Simulation summary

LiVO2(OH)2 [#15] was studied in r2SCAN+rVV10, where its volumetric mass density equals 2.93 g/cc, its decomposition energy ΔEd (compound minus competing phases) equals 18 meV per atom and its E_coh equals 4.81 eV atom⁻¹. Y2Si3O3N4 [#4] was studied in r²SCAN, where its volumetric mass density equals 4.28 g/cc, its decomposition energy ΔEd (compound minus competing phases) equals 1 meV per atom and its E_coh equals 6.52 eV atom⁻¹. Within r²SCAN, Na2GeO3 [Cmc21] is found to have a volumetric mass density of 3.35 g/cc, a decomposition energy ΔEd (compound minus competing phases) of -60 meV per atom and an E_coh of 4.37 eV atom⁻¹. In experiments on it, the density is 3.31 g/cm³ (orthorhombic). V6CN [#149] was studied in r²SCAN, where its volumetric mass density equals 5.99 g/cc, its decomposition energy ΔEd (compound minus competing phases) equals 92 meV per atom, its E_coh equals 5.60 eV atom⁻¹ and its total DOS at the Fermi energy equals 1.07 per eV per atom. wurtzite gallium monophosphide was studied in r²SCAN, where its volumetric mass density equals 4.13 g/cc, its decomposition energy ΔEd (compound minus competing phases) equals 10 meV per atom and its E_coh equals 3.63 eV atom⁻¹. As measured, GaP (F-43m) has a cohesive energy of 697 kJ/mol (heats of formation). As measured, GaP (zinc blende, F-43m) has a density of 4.138 g/cm³. Within r2SCAN+rVV10, MoBS3 [P-3m1] is found to have a volumetric mass density of 4.14 g/cc, a decomposition energy ΔEd (compound minus competing phases) of 13 meV per atom and an E_coh of 5.08 eV atom⁻¹. Ti10Mo6N15 [#123] was studied in r²SCAN, where its volumetric mass density equals 6.85 g/cc, its E_coh equals 6.27 eV atom⁻¹ and its total DOS at the Fermi energy equals 0.38 per eV per atom. Within r²SCAN, MgHfZr4N6 [#65] is found to have a volumetric mass density of 7.69 g/cc, a decomposition energy ΔEd (compound minus competing phases) of 16 meV per atom, an E_coh of 6.81 eV atom⁻¹ and a total DOS at the Fermi energy of 0.22 per eV per atom.